Computed values

| compound | case | method | remark | result |
|---|---|---|---|---|
| amorphous 2:3:1 indium-gallium-zinc oxide | O atom (of those within 4 Å) whose 1s level changes most at interstitial H (charge -1) | HSE06 ΔSCF on r2SCAN geometries | not checked against measurements; a learned potential made the glass; some sites include a lasting rearrangement of the glass; most sites probably have a lower form | scatter (1σ) of the core-level O 1s binding-energy shift (over 8 sites) 0.45 eV |
| Si_DB (three Si neighbors) in the vicinity of the interface between N-containing SiO2 and Si(001) | 1.4 Å from interface 1 on the Si side | hybrid DFT (HSE06) | one site in one model; this method failed its lab check | effective correlation energy U (charge 0) 0.89 eV |
| organosilicate glass (SiCOH) with two methyl groups to three Si (modelled as Si27C18O45H54) | reaction Si-O + H2O → Si-OH + H-O of one molecule with one Si-O bond, at one 1.64 Å bond picked for a low product, with the attacked Si bonded to 3 O and 1 C, and the leaving O to 2 Si at an angle of 140° to the bond, in the product | r2SCAN+rVV10 | the glass is a bond-switching model | Bader charge of the attacked Si 3.16 e; Bader charge of the leaving O -1.50 e; Bader charge of the molecule's O -1.47 e; Bader charge of the transferred H 0.67 e |
| bare Mo(110) surface | C atom (in C8H24N4Ta; bonded to 3 H and N; one of 8 alike) of reacted Ta(NMe2)5 (split into C8H24N4Ta (on Mo) and C2H6N (on Mo)), surface coverage 0.89 nm⁻² | r2SCAN on r2SCAN+rVV10 geometries | other products may be lower; the hole is probably overscreened in this small cell; a charge-transfer final state, so the main line may lie higher | Bader charge of C (with the core hole, counting its charge) -0.74 e; adsorbate's gain of Bader electrons with the core hole (which overstates the charge transfer) 0.82 |
| a free-standing (001) film of 6 cation layers cut from β (C2/m) Ga2O3 | indexed on a 12.2 × 3.0 × 5.8 Å cell, 2×1 cell, with 5 H2O taken up on each face per 37 Å² cell | one-shot HSE06 on r2SCAN+rVV10 orbitals and geometries | not checked against measurements; some molecules are loosely bound and turn easily; sensitive to the arrangement of H; the k-mesh can miss a band edge | electron affinity (from the bulk band edge, mean of both faces) 4.96 eV |
| bare α-Al2O3(0001) | Si atom (in C2H7OSi; bonded to O and 2 C, and to O of the surface) of reacted SiMe3(OH) (split into C2H7OSi (on Al and O) and CH3 (on Al)), coverage 0.73 per nm² | HSE06 ΔSCF on r2SCAN+rVV10 geometries | its lab check passed, but had no case like this; other products may be lower | core-level Si 2p3/2 binding energy (from the vacuum level of the adsorbate-free surface, calibrated to one measured line) 107.40 eV |
| reaction TiOCl(g) → TiCl(g) + O(g) | - | PBE0-D3(BJ)//ωB97X-D3(BJ) | not checked against measurements | bond dissociation energy at 0 K 6.74 eV |
| B4 ZnO | nitrogen substituting for oxygen, q = -1, C3v | PBEsol at r2SCAN's lattice | - | mean distance from N to 4 Zn neighbours (for the defect's N) 1.906 Å |